Calculated properties

hexagonal Ag₂Ti (space group P6/mmm) by r2SCAN -> volume 16.9 Å³ per atom